First-principles data

MgYSn2 in I-42m, neutral Y-on-Mg antisite, 32-atom cell, from the pure elements; PET-OMAD-S (machine-learned potential); formation enthalpy -0.81 eV
WMn2Pt9 intermetallic in P4/mmm, #123, neutral vacant Pt site (Vac_Pt) (site 1 of 4), 24-atom cell, from the pure elements; GGA-PBEsol; formation enthalpy 1.87 eV
La6In2NO in Fm-3m, #225, neutral vacant La site (Vac_La), 40-atom cell, from the pure elements; HSE06 hybrid DFT (remark: doubtful: it includes the strain energy of another functional's geometry); formation enthalpy 2.15 eV
Ga3AlAs4 in P21, neutral Ga interstitial, 64-atom cell, from the pure elements; AM05 (remark: doubtful: it includes the strain energy of another functional's geometry); formation enthalpy 2.16 eV
HfZrGe2As2 in P4mm, neutral Hf vacancy, 24-atom cell, from the pure elements; r2SCAN meta-GGA; formation enthalpy 5.30 eV
SrGeN2 in I-42d, #122, neutral vacant Ge site (Vac_Ge), 32-atom cell, from the pure elements; SevenNet-0 (machine-learned potential); formation enthalpy 5.67 eV
TaIrCoAl intermetallic in R3m, #160, neutral antisite Co on the Ir sublattice (Co_Ir), 32-atom cell, from the pure elements; HSE06 hybrid DFT (remark: doubtful: it includes the strain energy of another functional's geometry); formation enthalpy 1.76 eV
V2FeGa intermetallic in Ama2, #40, neutral antisite vanadium on the Ga sublattice, 32-atom cell, from the pure elements; OFR2 (remark: doubtful: it includes the strain energy of another functional's geometry); formation enthalpy 0.75 eV
NbPtB in Cmcm, neutral O interstitial, 30-atom cell, from the pure elements; r2SCAN meta-GGA; formation enthalpy 0.79 eV
In4Ga2AsSb5 in P3m1, #156, neutral antisite Sb on the In sublattice (Sb_In) (site 1 of 4), 36-atom cell, from the pure elements; GGA-PBEsol (remark: doubtful); formation enthalpy 1.31 eV
zirconium palladium antimonide (ZrPdSb) in Pnma, #62, neutral antisite Pd on the Zr sublattice (Pd_Zr), 24-atom cell, from the pure elements; OFR2 (remark: doubtful: it includes the strain energy of another functional's geometry); formation enthalpy 1.27 eV
InGaAl3P5 in Cm, neutral In interstitial, 30-atom cell, from the pure elements; HSE06 hybrid DFT (remark: doubtful: it includes the strain energy of another functional's geometry); formation enthalpy 4.91 eV
ordered InP0.5Sb0.5 in P3m1, #156, neutral antisite In on the P sublattice (In_P) (site 2 of 3), 36-atom cell, from the pure elements; r2SCAN meta-GGA; formation enthalpy 1.87 eV
Ti3Bi in C2, neutral Bi-on-Ti antisite (14-fold site), 32-atom cell, Ti-rich; HSE06 hybrid DFT (remark: doubtful: it includes the strain energy of another functional's geometry); formation enthalpy 2.15 eV
titanium indium sulfide (Ti3InS6) in R-3, #148, neutral Ti interstitial (Ti_i), 40-atom cell, from the pure elements; r2SCAN meta-GGA; formation enthalpy -0.71 eV
La3VAlS7 in P63, neutral S vacancy (site 1 of 3), 24-atom cell, from the pure elements; MACE-MPA-0 (machine-learned potential) (remark: not the ground state); formation enthalpy 3.80 eV